Calculated properties

Q: What does r2SCAN meta-GGA give for In$_{3}$LiCo$_{4}$ (space group P4/mmm)?
A: The shear sound speed (polycrystalline) is 2.487 km s⁻¹ and the Θ$_{D}$ (elastic) is 340.1 K.